DFT results

## Mn4P6ON12 (space group I-43m)
r2SCAN shifted to the HSE06 gap results
long-wavelength refractive index: 1.99
optical dielectric constant: 3.98
n(589 nm): 2.03
Abbe's number: 38
photon energy hν at the 1 per micron onset of direct absorption: 4.65 eV
calculated onset–gap separation (E$_{onset}$ − E$_{gap}$): 0.35 eV

## C$_{11}$H$_{11}$Cl$_{4}$N$_{3}$OPd (space group P-1)
r2SCAN+rVV10 shifted to the HSE06 gap results
long-wavelength refractive index: 1.90
optical dielectric constant: 3.61
n(589 nm): 1.98
optical birefringence (λ → ∞): 0.385
optical birefringence at 589 nm: 0.430
Abbe's number: 12

## ordered Mg$_{0.125}$Zn$_{0.875}$O (space group Cm)
r2SCAN shifted to the HSE06 gap results
long-wavelength refractive index: 1.89
optical dielectric constant: 3.58
n(589 nm): 1.97
optical birefringence (λ → ∞): 0.009
optical birefringence at 589 nm: 0.009
Abbe's number: 12

## RbAgSe$_{4}$ (space group P2$_{1}$2$_{1}$2$_{1}$)
r2SCAN+rVV10 shifted to the HSE06 gap results
long-wavelength refractive index: 2.64
optical dielectric constant: 6.99
n(589 nm): 3.37
optical birefringence (λ → ∞): 0.367
optical birefringence at 589 nm: 0.862
photon energy hν at the 1 per micron onset of direct absorption: 1.98 eV

## Mn$_{5}$Fe(PO$_{4}$)$_{6}$ (space group P1)
r2SCAN+U shifted to the HSE06 gap results
long-wavelength refractive index: 1.97
optical dielectric constant: 3.87
n(589 nm): 2.23
optical birefringence (λ → ∞): 0.074
optical birefringence at 589 nm: 0.205
photon energy hν at the 1 per micron onset of direct absorption: 2.14 eV

## cubic Y$_{2}$O$_{3}$ (space group Ia-3)
r2SCAN shifted to the HSE06 gap results
long-wavelength refractive index: 1.89
optical dielectric constant: 3.56
n(589 nm): 1.92
Abbe's number: 44
photon energy hν at the 1 per micron onset of direct absorption: 5.70 eV
calculated onset–gap separation (E$_{onset}$ − E$_{gap}$): 0.05 eV
expt.: refractive index = 1.92 (mean index), electronic permittivity = 3.64

## TlCuHfS$_{3}$ (space group Cmcm)
r2SCAN shifted to the HSE06 gap results
long-wavelength refractive index: 2.85
optical dielectric constant: 8.12
n(589 nm): 3.22
optical birefringence (λ → ∞): 0.209
optical birefringence at 589 nm: 0.352
photon energy hν at the 1 per micron onset of direct absorption: 1.91 eV

## UIBr$_{3}$ (space group C2/m)
r2SCAN+rVV10 shifted to the HSE06 gap results
long-wavelength refractive index: 2.02
optical dielectric constant: 4.10
n(589 nm): 2.12
optical birefringence (λ → ∞): 0.149
optical birefringence at 589 nm: 0.199
photon energy hν at the 1 per micron onset of direct absorption: 2.62 eV

## CuPdSbSe$_{3}$ (space group P2$_{1}$2$_{1}$2$_{1}$)
r2SCAN shifted to the HSE06 gap results
long-wavelength refractive index: 4.05
optical dielectric constant: 16.4
n(589 nm): 4.19
optical birefringence (λ → ∞): 0.582
optical birefringence at 589 nm: 0.948
photon energy hν at the 1 per micron onset of direct absorption: 1.30 eV

## Ra$_{2}$TeF$_{2}$ (space group I4/mmm)
r2SCAN+rVV10 shifted to the HSE06 gap results
long-wavelength refractive index: 2.06
optical dielectric constant: 4.25
n(589 nm): 2.15
optical birefringence (λ → ∞): 0.066
optical birefringence at 589 nm: 0.093
Abbe's number: 15

## chalcopyrite LiInTe2 (space group I-42d)
r2SCAN+rVV10 shifted to the HSE06 gap results
long-wavelength refractive index: 2.56
optical dielectric constant: 6.56
n(589 nm): 2.89
optical birefringence (λ → ∞): 0.006
optical birefringence at 589 nm: 0.029
photon energy hν at the 1 per micron onset of direct absorption: 2.39 eV

## Ce$_{3}$AgGeS$_{7}$ (space group P6$_{3}$)
r2SCAN shifted to the HSE06 gap results
long-wavelength refractive index: 2.39
optical dielectric constant: 5.73
n(589 nm): 2.49
optical birefringence (λ → ∞): 0.013
optical birefringence at 589 nm: 0.009
Abbe's number: 19